Computed values

* (01-18) rhombohedral Ti4SiN3 surface (R-3m, rhombohedral): DFT (r2SCAN) WF 3.19 eV
* trigonal FePd2Be15 (P3m1, trigonal): DFT-PBEsol bulk modulus K 153 GPa
* trigonal LaGaN2 (P3121, trigonal): DFT (r2SCAN) bulk modulus K 144 GPa
* Na3YSi6O15 (C2/m): DFT (r2SCAN) ΔH_f -2.98 eV per atom